LiAuAs2I8 (space group #1)
functional: at 0 K, r²SCAN
maximum clamped Pockels coefficient r^S: 7.46 pm/V
clamped n³r/ε in the optimal direction (ε parallel to the applied field): 6.85 pm/V
maximum n³r (clamped): 112.1 pm/V

silver niobium oxide Ag2Nb4O11 (space group #9)
functional: at 0 K, r²SCAN
maximum clamped Pockels coefficient r^S: 75.14 pm/V
clamped n³r/ε in the optimal direction (ε parallel to the applied field): 9.39 pm/V
maximum n³r (clamped): 1194.6 pm/V

Sr2PbB6S12 (space group #9)
functional: at 0 K, r²SCAN
maximum clamped Pockels coefficient r^S: 9.74 pm/V
constant-strain EO figure of merit n³r in the most favorable direction: 109.6 pm/V
maximum clamped EO figure of merit n³r/εr (εr in the field direction): 8.34 pm/V

strontium calcium titanium oxide SrCaTi2O6 (space group #63)
functional: at 0 K, the Pockels tensor
maximum clamped Pockels coefficient r^S: 0.00 pm/V
maximum clamped EO figure of merit n³r/εr (εr in the field direction): 0.00 pm/V
constant-strain EO figure of merit n³r in the most favorable direction: 0.0 pm/V

ZnAlSbTe (space group #160)
functional: at 0 K, r²SCAN
maximum clamped Pockels coefficient r^S: 3.47 pm/V
maximum n³r (clamped): 94.1 pm/V
clamped n³r/ε in the optimal direction (ε parallel to the applied field): 8.44 pm/V

potassium lithium molybdate (space group #9)
functional: at 0 K, r²SCAN
maximum clamped Pockels coefficient r^S: 1.72 pm/V
constant-strain EO figure of merit n³r in the most favorable direction: 7.2 pm/V
maximum clamped EO figure of merit n³r/εr (εr in the field direction): 1.27 pm/V

bismuth selenide bromide (space group #156)
functional: at 0 K, r²SCAN+rVV10
maximum clamped Pockels coefficient r^S: 10.66 pm/V
maximum n³r (clamped): 224.4 pm/V
clamped n³r/ε in the optimal direction (ε parallel to the applied field): 8.87 pm/V

K4S3Cl2 (space group Pmn21)
functional: at 0 K, r²SCAN+rVV10
maximum clamped Pockels coefficient r^S: 13.04 pm/V
maximum n³r (clamped): 76.4 pm/V
clamped n³r/ε in the optimal direction (ε parallel to the applied field): 11.47 pm/V

lithium calcium orthosilicate (space group #121)
functional: at 0 K, r²SCAN
maximum clamped Pockels coefficient r^S: 0.68 pm/V
constant-strain EO figure of merit n³r in the most favorable direction: 3.3 pm/V
maximum clamped EO figure of merit n³r/εr (εr in the field direction): 0.28 pm/V

CaBeSiO4 (space group #82)
functional: at 0 K, r²SCAN
maximum clamped Pockels coefficient r^S: 2.31 pm/V
constant-strain EO figure of merit n³r in the most favorable direction: 10.6 pm/V
maximum clamped EO figure of merit n³r/εr (εr in the field direction): 1.07 pm/V

silver beryllium scandium sulfide AgBe3ScS5 (space group #160)
functional: at 0 K, r²SCAN
maximum clamped Pockels coefficient r^S: 1.41 pm/V
constant-strain EO figure of merit n³r in the most favorable direction: 22.2 pm/V
maximum clamped EO figure of merit n³r/εr (εr in the field direction): 1.97 pm/V

NaGeNbO5 (space group #9)
functional: at 0 K, r²SCAN
maximum clamped Pockels coefficient r^S: 29.81 pm/V
constant-strain EO figure of merit n³r in the most favorable direction: 244.6 pm/V
maximum clamped EO figure of merit n³r/εr (εr in the field direction): 10.57 pm/V

SrTiSiO5 (space group #15)
functional: at 0 K, the Pockels tensor
maximum clamped Pockels coefficient r^S: 0.00 pm/V
maximum clamped EO figure of merit n³r/εr (εr in the field direction): 0.00 pm/V
constant-strain EO figure of merit n³r in the most favorable direction: 0.0 pm/V

RbSeO2F (space group #36)
functional: at 0 K, r²SCAN
maximum clamped Pockels coefficient r^S: 12.58 pm/V
maximum n³r (clamped): 57.0 pm/V
clamped n³r/ε in the optimal direction (ε parallel to the applied field): 5.66 pm/V

Cs2GeI3Br (space group #36)
functional: at 0 K, r²SCAN+rVV10
maximum clamped Pockels coefficient r^S: 88.48 pm/V
constant-strain EO figure of merit n³r in the most favorable direction: 996.3 pm/V
maximum clamped EO figure of merit n³r/εr (εr in the field direction): 62.21 pm/V

SrAlSiN3 (space group Cc)
functional: at 0 K, r²SCAN
maximum clamped Pockels coefficient r^S: 1.79 pm/V
maximum n³r (clamped): 17.4 pm/V
clamped n³r/ε in the optimal direction (ε parallel to the applied field): 1.56 pm/V